Computed values

## a-InGaO (In:Ga = 3:1), In atom (bonded to 5 O at 2.12 to 2.22 Å) (the higher in coupling of 2 such), defect-free quenched configuration #8
r²SCAN with semicore states results
remark: such values missed their lab check, which had only other elements; a learned potential made the glass
¹¹⁵In nuclear quadrupole coupling constant (C_Q): -141 MHz

## a-InZnO (In:Zn = 2:1), In atom (bonded to 5 O; 3.01 Å from the defect) at an O vacancy (charge 0; the missing O was bonded to 3 In; nearest metals In at 1.7 Å, In at 2.3 Å, In at 2.5 Å, In at 3.0 Å and In at 3.2 Å)
LAK on r²SCAN geometries results
remark: such values missed their lab check, which had only other elements; a learned potential made the glass; the structure isn't a minimum in HSE06
¹¹⁵In nuclear quadrupole coupling constant (C_Q): 116 MHz

## amorphous InGaZnO_x (In/Ga/Zn molar ratio 3/1/1), In atom (bonded to 5 O; 2.62 Å from the defect) at interstitial H (charge -1; as a hydroxyl; nearest metals Zn at 2.5 Å, In at 2.6 Å, In at 2.6 Å, Ga at 2.6 Å and In at 2.9 Å)
LAK on r²SCAN geometries results
remark: such values missed their lab check, which had only other elements; a learned potential made the glass; metals trap two of the electrons, and in HSE06 such forms are almost never as stable as charge +1; includes a lasting rearrangement of the glass
¹¹⁵In nuclear quadrupole coupling constant (C_Q): -344 MHz

## amorphous InGaZnO_x (In/Ga/Zn molar ratio 10/1/1), In atom (bonded to 6 O; 2.89 Å from the defect) at interstitial H (charge +1; as a hydroxyl; nearest metals In at 2.8 Å, In at 2.9 Å, In at 2.9 Å, In at 3.0 Å and In at 3.0 Å)
HSE06 on r²SCAN geometries results
remark: such values missed their lab check, which had only other elements; a learned potential made the glass; includes a lasting rearrangement of the glass
¹¹⁵In nuclear quadrupole coupling constant (C_Q): 138 MHz

## a-InGaO (In:Ga = 2:1), In atom (bonded to 5 O; 3.21 Å from the defect) at an O vacancy holding two H (charge +2; as one H on metal and a hydroxyl; the missing O was bonded to 1 In and 2 Ga; nearest metals Ga at 1.8 Å, Ga at 2.0 Å, In at 2.6 Å, In at 3.3 Å and In at 3.3 Å)
r2SCAN results
remark: such values missed their lab check, which had only other elements; a learned potential made the glass; includes a lasting rearrangement of the glass
¹¹⁵In nuclear quadrupole coupling constant (C_Q): 151 MHz
EFG tensor asymmetry: 0.05

## amorphous InGaZnO_x (In/Ga/Zn molar ratio 4/1/1), In atom (bonded to 4 O; to 5 O without the defect; 2.07 Å from the defect) at an O vacancy with one H 3.2 Å away (charge -1; as H on metal; the missing O was bonded to 2 In, 1 Ga and 1 Zn; the metals nearest to the vacant site are Ga at 1.5 Å, In at 1.9 Å, In at 2.1 Å, Ga at 3.7 Å and In at 3.8 Å)
HSE06 on r²SCAN geometries results
remark: such values missed their lab check, which had only other elements; a learned potential made the glass; it may ionize in a larger cell; metals trap two of the electrons, and in HSE06 such forms are almost never as stable as charge +1; includes a lasting rearrangement of the glass; the sign means little, as η is near 1
¹¹⁵In nuclear quadrupole coupling constant (C_Q): 360 MHz

## amorphous InGaZnO_x (In/Ga/Zn molar ratio 3/2/1), In atom (bonded to 6 O; 2.57 Å from the defect) at interstitial H (charge +1; as a hydroxyl; nearest metals Zn at 2.4 Å, In at 2.6 Å, Zn at 2.8 Å, Ga at 3.2 Å and Ga at 3.4 Å)
LAK on r²SCAN geometries results
remark: such values missed their lab check, which had only other elements; a learned potential made the glass
¹¹⁵In nuclear quadrupole coupling constant (C_Q): 119 MHz

## a-InZnO (In:Zn = 5:1), In atom (bonded to 5 O; 3.79 Å from the defect) at an O vacancy holding one H (charge +1; as H on metal; the missing O was bonded to 3 In; nearest metals In at 2.0 Å, In at 2.3 Å, In at 2.3 Å, Zn at 3.0 Å and In at 3.4 Å)
HSE06 on r²SCAN geometries results
remark: such values missed their lab check, which had only other elements; a learned potential made the glass
¹¹⁵In nuclear quadrupole coupling constant (C_Q): 142 MHz

## a-InGaZnO4 model prepared by cooling at 3 K/ps, In atom (bonded to 6 O at 2.07 to 2.23 Å), defect-free quenched configuration #6
r²SCAN with semicore states results
remark: such values missed their lab check, which had only other elements; a learned potential made the glass
¹¹⁵In nuclear quadrupole coupling constant (C_Q): 127 MHz